DFT results

Q: What does TASK give for an O vacancy near the interface of amorphous HfO2 on monolayer MoS2 (6.1 Å into the amorphous HfO2 from interface 2, at a site bonded to 3 Hf) (remark: one site in one model; shallow levels aren't counted; a lower structure may be missing)?
A: The q (stable for all EF in the 1L-MoS2 gap) is 2 e.